DFT results

adsorbed cyclo-CH2CH2CH2CH2CH2CH2CHCH on the (211) surface of rhodium
functional: detailed balance with unit sticking on rev-vdW-DF2
remark: this method missed its lab check on binding energies
log10 of the thermal desorption rate constant k_des in s⁻¹ at 200 °C: -4.0
log10 of the thermal desorption rate constant k_des in s⁻¹ at 300 °C: -0.2
log10 of the thermal desorption rate constant k_des in s⁻¹ at 400 °C: 2.4

atomic I adsorbed on Si/Ti-terminated C54-TiSi2(131) (axes a < b < c)
functional: detailed balance with unit sticking on RPBE//rev-vdW-DF2
remark: the same calculation in rev-vdW-DF2 missed its lab check on binding energies
log10 of the thermal desorption rate constant k_des in s⁻¹ at 200 °C: -14.3
log10 of the thermal desorption rate constant k_des in s⁻¹ at 300 °C: -9.4
log10 of the thermal desorption rate constant k_des in s⁻¹ at 400 °C: -6.0

CH3CCH on Al-terminated gamma-TiAl(110)
functional: detailed balance with unit sticking on RPBE//rev-vdW-DF2
remark: the same calculation in rev-vdW-DF2 missed its lab check on binding energies
log10 of the thermal desorption rate constant k_des in s⁻¹ at 200 °C: 1.9
log10 of the thermal desorption rate constant k_des in s⁻¹ at 300 °C: 4.6
log10 of the thermal desorption rate constant k_des in s⁻¹ at 400 °C: 6.5

Co(0001) with adsorbed CoCl2
functional: detailed balance with unit sticking on rev-vdW-DF2
remark: this method missed its lab check on binding energies
log10 of the thermal desorption rate constant k_des in s⁻¹ at 200 °C: -18.4
log10 of the thermal desorption rate constant k_des in s⁻¹ at 300 °C: -12.3
log10 of the thermal desorption rate constant k_des in s⁻¹ at 400 °C: -8.0

atomic F adsorbate/Cu(111) system
functional: detailed balance with unit sticking on optB88-vdW//rev-vdW-DF2
remark: the same calculation in rev-vdW-DF2 missed its lab check on binding energies
log10 of the thermal desorption rate constant k_des in s⁻¹ at 200 °C: -28.2
log10 of the thermal desorption rate constant k_des in s⁻¹ at 300 °C: -20.7
log10 of the thermal desorption rate constant k_des in s⁻¹ at 400 °C: -15.5

SiCl2I2 adsorbed on the Ni/Si-terminated NiSi(111) surface
functional: detailed balance with unit sticking on r²SCAN+rVV10//rev-vdW-DF2
remark: the same calculation in rev-vdW-DF2 missed its lab check on binding energies
log10 of the thermal desorption rate constant k_des in s⁻¹ at 200 °C: 10.2
log10 of the thermal desorption rate constant k_des in s⁻¹ at 300 °C: 11.3
log10 of the thermal desorption rate constant k_des in s⁻¹ at 400 °C: 12.1

N2 adsorbed on the Si-terminated (112) surface of tetragonal MoSi2
functional: detailed balance with unit sticking on r²SCAN+rVV10//rev-vdW-DF2
remark: the same calculation in rev-vdW-DF2 missed its lab check on binding energies
log10 of the thermal desorption rate constant k_des in s⁻¹ at 200 °C: 12.1
log10 of the thermal desorption rate constant k_des in s⁻¹ at 300 °C: 12.2
log10 of the thermal desorption rate constant k_des in s⁻¹ at 400 °C: 12.2

Al(N(CH3)2)2(CH3O) adsorbed on Al-terminated Al3Ta(110)
functional: detailed balance with unit sticking on optB88-vdW//rev-vdW-DF2
remark: the same calculation in rev-vdW-DF2 missed its lab check on binding energies
log10 of the thermal desorption rate constant k_des in s⁻¹ at 200 °C: -14.4
log10 of the thermal desorption rate constant k_des in s⁻¹ at 300 °C: -8.2
log10 of the thermal desorption rate constant k_des in s⁻¹ at 400 °C: -3.8

NO adspecies on the Si-terminated (011) surface of PtSi (cell axes b < a < c)
functional: detailed balance with unit sticking on r²SCAN+rVV10//rev-vdW-DF2
remark: the same calculation in rev-vdW-DF2 missed its lab check on binding energies
log10 of the thermal desorption rate constant k_des in s⁻¹ at 200 °C: 1.4
log10 of the thermal desorption rate constant k_des in s⁻¹ at 300 °C: 4.1
log10 of the thermal desorption rate constant k_des in s⁻¹ at 400 °C: 6.0

CH3CHCH2 adsorbed on Ir(111)
functional: detailed balance with unit sticking on optB88-vdW//rev-vdW-DF2
remark: the same calculation in rev-vdW-DF2 missed its lab check on binding energies
log10 of the thermal desorption rate constant k_des in s⁻¹ at 200 °C: 4.0
log10 of the thermal desorption rate constant k_des in s⁻¹ at 300 °C: 6.3
log10 of the thermal desorption rate constant k_des in s⁻¹ at 400 °C: 8.0

CH2NH adspecies on the Si-terminated (011) surface of IrSi (cell axes b < a < c)
functional: detailed balance with unit sticking on r²SCAN+rVV10//rev-vdW-DF2
remark: the same calculation in rev-vdW-DF2 missed its lab check on binding energies
log10 of the thermal desorption rate constant k_des in s⁻¹ at 200 °C: -2.1
log10 of the thermal desorption rate constant k_des in s⁻¹ at 300 °C: 1.4
log10 of the thermal desorption rate constant k_des in s⁻¹ at 400 °C: 3.8

Al(CH2CHCH2)(CH3)2 adsorbed on Al/Ir-terminated IrAl(110)
functional: detailed balance with unit sticking on r²SCAN+rVV10//rev-vdW-DF2
remark: the same calculation in rev-vdW-DF2 missed its lab check on binding energies; some starts fell apart, so it may be short-lived
log10 of the thermal desorption rate constant k_des in s⁻¹ at 200 °C: -13.8
log10 of the thermal desorption rate constant k_des in s⁻¹ at 300 °C: -7.9
log10 of the thermal desorption rate constant k_des in s⁻¹ at 400 °C: -3.8

Ni(111) with adsorbed CH3CH(CH3)NCH2
functional: detailed balance with unit sticking on optB88-vdW//rev-vdW-DF2
remark: the same calculation in rev-vdW-DF2 missed its lab check on binding energies
log10 of the thermal desorption rate constant k_des in s⁻¹ at 200 °C: 2.7
log10 of the thermal desorption rate constant k_des in s⁻¹ at 300 °C: 5.3
log10 of the thermal desorption rate constant k_des in s⁻¹ at 400 °C: 7.2

HI adsorbed on the Al/Sc-terminated Al3Sc(111) surface
functional: detailed balance with unit sticking on r²SCAN+rVV10//rev-vdW-DF2
remark: the same calculation in rev-vdW-DF2 missed its lab check on binding energies
log10 of the thermal desorption rate constant k_des in s⁻¹ at 200 °C: 9.4
log10 of the thermal desorption rate constant k_des in s⁻¹ at 300 °C: 10.2
log10 of the thermal desorption rate constant k_des in s⁻¹ at 400 °C: 10.8

cyclo[CH2CH2CH2CHCH]/Mo3Si(110) adsorption system (Si-terminated surface)
functional: detailed balance with unit sticking on optB88-vdW//rev-vdW-DF2
remark: the same calculation in rev-vdW-DF2 missed its lab check on binding energies
log10 of the thermal desorption rate constant k_des in s⁻¹ at 200 °C: 9.5
log10 of the thermal desorption rate constant k_des in s⁻¹ at 300 °C: 10.9
log10 of the thermal desorption rate constant k_des in s⁻¹ at 400 °C: 11.9

RhF4 adsorbed on the Al/Rh-terminated RhAl(110) surface
functional: detailed balance with unit sticking on rev-vdW-DF2
remark: this method missed its lab check on binding energies
log10 of the thermal desorption rate constant k_des in s⁻¹ at 200 °C: -50.5
log10 of the thermal desorption rate constant k_des in s⁻¹ at 300 °C: -38.5
log10 of the thermal desorption rate constant k_des in s⁻¹ at 400 °C: -30.1